First-principles data

Pd3Cu3Sn2 in #47 by PET-OMat-S (machine-learned potential) → B0 127 GPa
BaScCuSe3 in #63, -3% uniaxial strain along [100] by PBEsol → me* 0.64 m_e
Ti3TaRu3Co in #99 by PBEsol+DMFT → largest long-lived d-shell local moment in the paramagnetic state 0.717 μB, highest instantaneous on-site magnetic moment of the d electrons 1.588 μB, quasiparticle mass enhancement 1/Z 1.665
ordered Mg0.25Hg0.5Zn0.25Te in #25, -1% uniaxial strain along [001] by r2SCAN → me* 0.07 m_e
4H-germanium, +3% shear strain between [0001] and [11-20] by GFN1-xTB (tight binding) → minimum optical phonon frequency ω_min at the Γ point (imaginary modes negative) 41.33 cm⁻¹
Pb3SnSe2Te2 in #123 by r2SCAN → enthalpy of formation -0.5 eV/atom
AlB2-type tungsten diboride by r2SCAN → elastic modulus C13 284.1 GPa, elastic modulus C33 406.6 GPa, elastic modulus C44 152.0 GPa, Hill-averaged Poisson ratio 0.298, polycrystalline P-wave velocity 6.567 km/s, transverse acoustic velocity vT in polycrystalline form 3.520 km/s
LiIn3Sb2Te2 in P-4m2 by GW (G₀W₀@HSE06) → calculated Eg 1.1 eV
In2HfBr2I4 in #12 by HSE06 → length of lattice vector a 13.54 Å, b-axis lattice constant 8.142 Å, unit-cell edge length c 8.158 Å, theoretical density 4.957 g cm⁻³, average distance from each atom to its closest neighbor 2.892 Å, β (conventional cell) 126.8 °
RaSnH6 in #148 by PBEsol → minimum optical phonon frequency ω_min at the Γ point (imaginary modes negative) 86.62 cm⁻¹
MoNi7 in #225 by PBEsol → length of lattice vector a 7.051 Å, theoretical density 9.603 g cm⁻³, average distance from each atom to its closest neighbor 2.493 Å
Hg3Zn2Se5 in R3m by Stillinger-Weber (force field) → B0 58 GPa
YZrGe in #129 by MACE-MPA-0 (machine-learned potential) → mean atomic volume 23 Å³ per atom
MoAl5 in #155 by LAK → calculated Eg 0.0 eV
ordered Mg0.5Cd0.5MnTe2 in #160 by r2SCAN (remark: not the ground state) → net magnetic moment μ 1.2 Bohr magnetons per atom
Sr2Ga2Bi in #65 by PBEsol → Debye temperature from elastic wave velocities 195.7 K
ZrMo2O8 in P-3m1 by rev-vdW-DF2 (remark: doubtful: the cell is unstable against strain in DFT) → B0 31 GPa [lab value: ZrMo2O8 (ε): bulk modulus = 74 GPa]
Pd3Sn in #225, on the lattice of Li3Sn by HSE06 → calculated Eg 0.0 eV
ordered PbS0.4Se0.2Te0.4 in #12 by r2SCAN → directionally averaged hole effective mass (harmonic mean) 0.163 m_e
Zr2RuGe2 in P4/mbm, -1% uniaxial strain along [110] by r2SCAN → density of states within about 0.2 eV of the Fermi energy 0.301 states/eV per atom, elastic strain energy 1.485 meV per atom, σ (uniaxial, tension positive) -2.725 GPa
Mg3WO6 in R3 by B1WC → mean atomic volume 10 Å³ per atom
RhCo3Ni2Al6 in #139 by HSE06 → density of states within about 0.4 eV of the Fermi energy 0.203 states/eV per atom, spin polarization near the Fermi level 13.35 %, highest spin magnetic moment among all atomic sites 1.467 μB
Zr2SiGeO8 in I-4m2 by TPSS → directionally averaged hole effective mass (harmonic mean) 2.856 m_e, 50th-percentile optical transition energy 8.452 eV
Hg4Sn4S2Te5Se in P2/m by r2SCAN → mean distance between the mercury site and the 6 closest atoms 2.979 Å